Crystal & Symmetry & Case & Theory & Remark & Work function [eV] \\
\hline
Hf3RhCo2Al3(10-10) surface & P-62m, #189 & film thickness 17.8 Å & DFT (PBEsol) & - & 4.0 \\
Hf2Se (dihafnium selenide) & - & (0001) slab, about 12 Å thick, with titanium in place of the outermost hafnium & HSE06 hybrid DFT & doubtful & 3.5 \\
1T-cobalt diselenide & - & two-dimensional crystal, 3L & HSE06 hybrid DFT & - & 6.1 \\
K6AsBi(11-20) surface & P-6m2, #187 & film thickness 8.9 Å & DFT (PBEsol) & doubtful & 2.7 \\
CrAs2 (chromium diarsenide) & Cmc21, #36 & (010) face, film thickness 22.7 Å & rSCAN & - & 5.0 \\
YIr2P2(100) surface & P4/nmm, #129 & film thickness 4.1 Å & HISS & - & 4.4 \\
CuInSn & - & (101) slab, roughly 11 Å in thickness, a {111} face of the cubic parent, outermost indium substituted with bismuth & DFT-LDA & - & 4.4 \\
Pt2AuSn4 & - & (0001) slab, thickness ≈ 9 Å, indices referred to the ordered cell, Ge substituted for the outermost Sn & WC & - & 4.5 \\
Ru2Rh2NiAl5(110) surface & P4mm, #99 & film thickness 4.2 Å & r2SCAN meta-GGA & - & 4.8 \\
VMn2Zn & P4/mmm & (110) surface, 6.2 Å film & r2SCAN meta-GGA & doubtful & 4.6 \\
Ga2SnBi2(101) surface & I4/mmm, #139 & film thickness 3.7 Å & HISS & - & 4.5 \\
La2PtCuGe4(010) surface & Amm2, #38 & film thickness 8.7 Å & N12 & - & 3.3 \\
Sc2Ni3Si(10-10) surface & P63/mmc, #194 & film thickness 12.8 Å & r2SCAN+rVV10 & - & 3.8 \\
LaIrAl3(100) surface & I4mm, #107 & film thickness 10.7 Å & vdW-DF-C09 & - & 3.6 \\
Hf3Ru2Pd & - & (101) film, about 12 Å thick ({310} on the underlying cubic axes), with Co for the outermost Ru & HSE06 hybrid DFT & doubtful & 4.0 \\
Nb3PdS6(11-20) surface & R-3, #148 & film thickness 5.8 Å & r2SCAN+D3(BJ) & - & 5.4 \\
MnNiCu2(100) surface & I-4m2, #119 & film thickness 3.6 Å & HSE06 hybrid DFT & - & 4.2 \\
HfAuCuIn(110) surface & F-43m, #216 & film thickness 6.9 Å & DFT (PBEsol) & - & 4.6 \\
Sc2CoSi2(010) surface & C2/m, #12 & film thickness 3.9 Å & DFT-LDA & - & 3.6 \\
Ba3Ag5 & - & (110) film, about 9 Å thick, with La for the outermost Ba & DFT (PBEsol) & - & 3.0 \\
Ni2GaS3 & Cc & (010) surface, 16.2 Å film & DFT (PBEsol) & - & 5.4 \\
RhPt4 & - & (110) film, about 9 Å thick ({210} on the underlying cubic axes) & DFT-LDA & - & 5.6 \\
Ag5Al3 & - & (100) slab, ~9 Å slab cut parallel to the {103} planes of the tetragonal parent structure & HSE12 & - & 4.3 \\
MgHf2S4(001) surface & C2/m, #12 & film thickness 11.0 Å & HSE06 hybrid DFT & - & 4.8 \\
GeP (germanium monophosphide) & - & neutral P-on-Ge antisite defect in a sheet, supercell size: 48 atoms & r2SCAN+D3(BJ)-ATM & - & 4.2 \\
Hf2Zr3N4(10-10) surface & P-3m1, #164 & film thickness 8.3 Å & r2SCAN+SOC & - & 3.6 \\
Zr2VN3 & Immm & (010) surface, 4.5 Å film & r2SCAN meta-GGA & doubtful & 2.5 \\
ScZrRuCo & P4mm & (110) surface, 6.7 Å film & r2SCAN meta-GGA & doubtful & 4.2 \\
Hf4NbC2N3(110) surface & I4mm, #107 & film thickness 6.8 Å & HSE06 hybrid DFT & - & 2.4 \\
WPt3Cu2(101) surface & P4/mmm, #123 & film thickness 10.7 Å & DFT-LDA & - & 5.1 \\
LaCrSe3 & Pnma & (010) surface, 3.9 Å film & DFT (PBEsol) & - & 4.8 \\
La3IrNi2Zn3 & - & (10-10) film, about 12 Å thick (on the ordered crystal's own axes), with Sm for the outermost La & DFT (PBEsol) & - & 2.6 \\